Formula  Space group  Case  Method  Remark  Result
HgPbBaO2Br2  Cm  substitutional lithium impurity at the mercury site (LiHg), 1 in 4  HSE06  -  theoretical widest gap near the Fermi level 2.465 eV; theoretical gap between filled and empty levels 1.395 eV; net spin moment of the cell 1 μB; largest spin moment on one atom 0.762 μB
Ag8Ni(110) slab  I4/mmm  12.0 Å film  PBEsol  -  work function 4.46 eV
RbBi2  Fd-3m  neutral Ar interstitial, 24-atom cell  PBEsol  -  largest shift of a host atom 0.718 Å
Ag2HfCl6  P-31m  sheet, 3 layers  rVV10  -  cleavage energy 0.25 J/m²
TiHf2NbO8  P1  -  r2SCAN  -  density of states within about 0.4 eV of the Fermi level 0.249 states/eV per atom; spin polarisation near the Fermi level 79.70 %; largest spin moment on one atom 0.510 μB
CoB2SnO6  R-3  substitutional fluorine impurity at the oxygen site (FO), 1 in 18  r²SCAN0  doubtful  theoretical widest gap near the Fermi level 2.164 eV
GaCuNiRh(110) slab  F-43m  6.1 Å film  MACE-MPA-0 (machine-learned potential)  -  surface energy 1.50 J/m²
SnTi2TaSe8  P3m1  neutral vacancy on the selenium sublattice (VSe) (site 5 of 8), 36-atom cell  rVV10  -  density of states within about 0.4 eV of the Fermi level 0.420 states/eV per atom
MoW2TaS8  Cm  substitutional arsenic impurity at the sulfur site (AsS) (site 1 of 8), 1 in 32  HSE06+D3(BJ)  -  density of states within about 0.4 eV of the Fermi level 0.252 states/eV per atom
Sn4CuRu  Fmmm  substitutional cadmium impurity at the tin site (CdSn), 1 in 16  HSE06  -  density of states within about 0.4 eV of the Fermi level 0.329 states/eV per atom
In2Si2O7  Fd-3m  substitutional iron impurity at the indium site (FeIn), 1 in 8  PBEsol  -  net spin moment of the cell 5 μB; largest spin moment on one atom 3.806 μB
AlLa4SbS2  P2/m  -  r2SCAN  -  volume 29.8 Å³ per atom
NbZr5CN5  P4/mmm  neutral vacancy on the nitrogen sublattice (VN) (next to 1 Nb and 5 Zr), 48-atom cell, from the pure elements  r2SCAN  -  defect formation energy 3.35 eV
WRu2Ni  P4/mmm  neutral Ni vacancy, 32-atom cell, from the pure elements  r²SCAN+rVV10  -  defect formation energy 3.18 eV
ScAsSe(001) slab  Pnma  4.5 Å film  HSE06+BSE  -  binding energy of the lowest direct exciton 0.636 eV
Al5IrTi  P4/mmm  -  HSE06  -  density of states within about 0.4 eV of the Fermi level 0.314 states/eV per atom